Computed values

According to r²SCAN+rVV10//rev-vdW-DF2, the reaction MoO2Br2(g) + 3/2 Si2Cl6(g) + 13/2 H2(g) → MoSi2(s) + SiBr2(g) + 9 HCl(g) + 2 H2O(g) (remark: this method missed its lab check, putting depositions too far uphill) has an electronic energy of reaction of 6.06 eV, a ΔG_rxn (200 °C, each gas at 1 bar) of 3.98 eV, a ΔG_rxn (300 °C, each gas at 1 bar) of 3.49 eV and a ΔG_rxn (400 °C, each gas at 1 bar) of 3.01 eV.
According to r²SCAN+rVV10//rev-vdW-DF2, the reaction 3 Zn(C2H5)2(g) + MoOCl3(g) → Mo(s) + 3 Zn(C2H5)Cl(g) + 5/2 C2H4(g) + CO(g) + 5/2 H2(g) (remark: this method missed its lab check, putting depositions too far uphill) has an electronic energy of reaction of 2.03 eV, a ΔG_rxn (200 °C, each gas at 1 bar) of -1.64 eV, a ΔG_rxn (300 °C, each gas at 1 bar) of -2.27 eV and a ΔG_rxn (400 °C, each gas at 1 bar) of -2.90 eV.
At the optB88-vdW//rev-vdW-DF2 level, the reaction Co(iPr-amd)2(g) + 9/5 SiH(CH3)3(g) → Co(s) + 9/5 Si(CH3)3(N(C(CH3)(NCH(CH3)2))(CH(CH3)2))(g) + 2/5 HCN(g) + 6/5 CH4(g) (iPr-amd: N,N'-diisopropylacetamidinate) (remark: this method missed its lab check, putting depositions too far uphill) shows an electronic energy of reaction of -2.07 eV, a ΔG_rxn (200 °C, each gas at 1 bar) of -2.33 eV, a ΔG_rxn (300 °C, each gas at 1 bar) of -2.40 eV and a ΔG_rxn (400 °C, each gas at 1 bar) of -2.47 eV.
At the optB88-vdW//rev-vdW-DF2 level, the reaction Ru(hfac)2(CO)2(g) + Al(CH3)3(g) → Ru(s) + Al(hfac)(CH3)2(g) + Hhfac(g) + 1/2 C2H4(g) + 2 CO(g) (Hhfac: hexafluoroacetylacetone (enol), hfac: hexafluoroacetylacetonate) (remark: this method missed its lab check, putting depositions too far uphill) shows an electronic energy of reaction of 0.62 eV, a ΔG_rxn (200 °C, each gas at 1 bar) of -1.41 eV, a ΔG_rxn (300 °C, each gas at 1 bar) of -1.80 eV and a ΔG_rxn (400 °C, each gas at 1 bar) of -2.19 eV.
According to optB88-vdW//rev-vdW-DF2, the reaction Rh(hfac)(CO)2(g) + 1/4 CH3OH(g) → Rh(s) + Hhfac(g) + 9/4 CO(g) (Hhfac: hexafluoroacetylacetone (enol), hfac: hexafluoroacetylacetonate) (remark: this method missed its lab check, putting depositions too far uphill) has an electronic energy of reaction of 1.60 eV, a ΔG_rxn (200 °C, each gas at 1 bar) of 0.03 eV, a ΔG_rxn (300 °C, each gas at 1 bar) of -0.27 eV and a ΔG_rxn (400 °C, each gas at 1 bar) of -0.56 eV.
At the rev-vdW-DF2 level, the reaction NiCp2(g) + 3 Al(N(CH3)2)3(g) → NiAl3(s) + 9 CH3NCH2(g) + 5 C2H2(g) + 9/2 H2(g) (remark: this method missed its lab check, putting depositions too far uphill) shows an electronic energy of reaction of 20.98 eV, a ΔG_rxn (200 °C, each gas at 1 bar) of 8.25 eV, a ΔG_rxn (300 °C, each gas at 1 bar) of 6.01 eV and a ΔG_rxn (400 °C, each gas at 1 bar) of 3.75 eV.
At the RPBE//rev-vdW-DF2 level, deposition of solid W from gaseous WF6 and HCHO by WF6 + 3 HCHO → W + 3 CO + 6 HF, with all other species gaseous (remark: this method missed its lab check, putting depositions too far uphill) shows an electronic energy of reaction of 3.53 eV, a ΔG_rxn (200 °C, each gas at 1 bar) of 0.02 eV, a ΔG_rxn (300 °C, each gas at 1 bar) of -0.68 eV and a ΔG_rxn (400 °C, each gas at 1 bar) of -1.38 eV.
According to optB88-vdW//rev-vdW-DF2, the reaction 2 W(s) + NH3(g) → W2N(s) + 3/2 H2(g) (remark: not checked against measurements) has an electronic energy of reaction of -0.04 eV, a ΔG_rxn (200 °C, each gas at 1 bar) of -0.48 eV, a ΔG_rxn (300 °C, each gas at 1 bar) of -0.51 eV and a ΔG_rxn (400 °C, each gas at 1 bar) of -0.54 eV.
At the RPBE//rev-vdW-DF2 level, the gas–solid reaction Ir(CH2CHCH2)(CO)3(g) + 6 H2O(g) → Ir(s) + 3 CO2(g) + 3 CO(g) + 17/2 H2(g), written per Ir(CH2CHCH2)(CO)3 molecule (remark: this method missed its lab check, putting depositions too far uphill) shows an electronic energy of reaction of 4.29 eV, a ΔG_rxn (200 °C, each gas at 1 bar) of -1.46 eV, a ΔG_rxn (300 °C, each gas at 1 bar) of -2.32 eV and a ΔG_rxn (400 °C, each gas at 1 bar) of -3.19 eV.
According to optB88-vdW//rev-vdW-DF2, the reaction Ni(Me-amd)2(g) + 4 NH3(g) → Ni(s) + 8 HCN(g) + 11 H2(g) (Me-amd: N,N'-dimethylacetamidinate) (remark: this method missed its lab check, putting depositions too far uphill) has an electronic energy of reaction of 14.57 eV, a ΔG_rxn (200 °C, each gas at 1 bar) of 2.78 eV, a ΔG_rxn (300 °C, each gas at 1 bar) of 0.90 eV and a ΔG_rxn (400 °C, each gas at 1 bar) of -1.00 eV.
According to rev-vdW-DF2, the reaction Ti(N(CH3)2)3Cp(g) + SiCl4(g) + 8 H2(g) → TiSi(s) + 3 HCN(g) + 8 CH4(g) + 4 HCl(g) (remark: this method missed its lab check, putting depositions too far uphill) has an electronic energy of reaction of 1.67 eV, a ΔG_rxn (200 °C, each gas at 1 bar) of -2.08 eV, a ΔG_rxn (300 °C, each gas at 1 bar) of -2.94 eV and a ΔG_rxn (400 °C, each gas at 1 bar) of -3.77 eV.
At the RPBE//rev-vdW-DF2 level, the reaction Ni(tmeda)Cl2(g) + 2 [Al(CH3)2Cl]2(g) → NiAl(s) + 3 Al(CH3)Cl2(g) + tmeda(g) + 5 CH3(g) (tmeda: tetramethylethylenediamine) (remark: this method missed its lab check, putting depositions too far uphill) shows an electronic energy of reaction of 7.51 eV, a ΔG_rxn (200 °C, each gas at 1 bar) of 2.30 eV, a ΔG_rxn (300 °C, each gas at 1 bar) of 1.36 eV and a ΔG_rxn (400 °C, each gas at 1 bar) of 0.43 eV.
At the optB88-vdW//rev-vdW-DF2 level, the reaction Pt(CH3)2(CO)2(g) + 5/2 O2(g) → Pt(s) + 2 CO2(g) + 2 CO(g) + 2 H2(g) + H2O(g) (remark: this method missed its lab check, putting depositions too far uphill) shows an electronic energy of reaction of -8.99 eV, a ΔG_rxn (200 °C, each gas at 1 bar) of -11.25 eV, a ΔG_rxn (300 °C, each gas at 1 bar) of -11.64 eV and a ΔG_rxn (400 °C, each gas at 1 bar) of -12.04 eV.
At the rev-vdW-DF2 level, the reaction Sc(MeCp)3(g) + SiH3CH3(g) → ScSi(s) + 3 cyclo[C(CH2)CHCHCHCH](g) + 5/2 H2(g) + CH4(g) (remark: this method missed its lab check, putting depositions too far uphill) shows an electronic energy of reaction of 5.14 eV, a ΔG_rxn (200 °C, each gas at 1 bar) of 1.78 eV, a ΔG_rxn (300 °C, each gas at 1 bar) of 1.18 eV and a ΔG_rxn (400 °C, each gas at 1 bar) of 0.58 eV.
At the rev-vdW-DF2 level, the reaction Cu(hfac)(cod)(g) + 1/2 N2H4(g) → Cu(s) + Hhfac(g) + cod(g) + 1/2 NHNH(g) (Hhfac: hexafluoroacetylacetone (enol), cod: 1,5-cyclooctadiene, hfac: hexafluoroacetylacetonate) (remark: this method missed its lab check, putting depositions too far uphill) shows an electronic energy of reaction of 0.66 eV, a ΔG_rxn (200 °C, each gas at 1 bar) of -0.27 eV, a ΔG_rxn (300 °C, each gas at 1 bar) of -0.44 eV and a ΔG_rxn (400 °C, each gas at 1 bar) of -0.61 eV.
At the r²SCAN+rVV10//rev-vdW-DF2 level, the reaction ZrI4(g) + 8 SiH3Cl(g) → ZrSi2(s) + 4 SiCl2(g) + 2 SiI2(g) + 12 H2(g) (remark: this method missed its lab check, putting depositions too far uphill) shows an electronic energy of reaction of 10.07 eV, a ΔG_rxn (200 °C, each gas at 1 bar) of 4.21 eV, a ΔG_rxn (300 °C, each gas at 1 bar) of 3.13 eV and a ΔG_rxn (400 °C, each gas at 1 bar) of 2.03 eV.